Simulation summary

tetragonal AlIn$_4$As$_5$(100) surface [I-4], 19.0 Å thick layer by MACE-MPA-0+D3(BJ) (machine-learned potential) => surface energy 0.90 J/m^2
hexagonal AlCuTi(11-20) surface [P-6m2], 10.5 Å thick layer by vdW-DF-C09 (remark: doubtful: it includes the strain energy of another functional's geometry) => surface energy 2.31 J/m^2
BaCo2Ge2 [I4/mmm], (100) surface, 4.0 Å film by SevenNet-0 (machine-learned potential) => surface energy 0.81 J/m^2
CrB-type ScSi(100) surface, 7.9 Å thick layer by PBEsol => surface energy 2.05 J/m^2
SrIr2As2 [I4/mmm], (100) surface, 4.0 Å film by LDA (remark: doubtful: it includes the strain energy of another functional's geometry) => surface energy 1.30 J/m^2
trigonal Al$_2$MoTi$_3$(10-10) surface [P-3m1], 11.6 Å thick layer by r²SCAN => surface energy 2.42 J/m^2
trigonal VTaN(11-20) surface [P3m1], 6.0 Å thick layer by HSE06 (remark: doubtful: it includes the strain energy of another functional's geometry) => surface energy 2.98 J/m^2
rhombohedral InAg$_4$(10-11) surface [R-3m], 7.7 Å thick layer by r2SCAN+SOC (remark: doubtful: it includes the strain energy of another functional's geometry) => surface energy 0.69 J/m^2
Hf6PtP2 [P-62m], (10-10) surface, 19.0 Å film by HSE06 (remark: doubtful: it includes the strain energy of another functional's geometry) => surface energy 1.70 J/m^2
orthorhombic HgSe(100) surface [Pmmn], 4.3 Å thick layer by HSE06 (remark: doubtful: it includes the strain energy of another functional's geometry) => surface energy 0.10 J/m^2
orthorhombic Cu$_2$BaP$_4$(010) surface [Fddd], 7.5 Å thick layer by r²SCAN => surface energy 0.79 J/m^2
orthorhombic LiHTe(110) surface [Pmc2$_1$], 11.2 Å thick layer by r2SCAN+D4 (remark: doubtful: it includes the strain energy of another functional's geometry) => surface energy 0.21 J/m^2
WPtCu [P4/nmm], (100) surface, 4.1 Å film by r²SCAN => surface energy 2.53 J/m^2
rhombohedral InZn$_2$Sr(11-20) surface [R3m], 4.4 Å thick layer by HSE06 (remark: doubtful: it includes the strain energy of another functional's geometry) => surface energy 0.69 J/m^2
tetragonal In$_5$ZnMg$_4$(101) surface [P4/mmm], 9.4 Å thick layer by HISS (remark: doubtful: it includes the strain energy of another functional's geometry) => surface energy 0.63 J/m^2
trigonal Al$_3$InP$_2$Sb$_2$(11-20) surface [P3m1], 8.3 Å thick layer by HSE06 => surface energy 0.53 J/m^2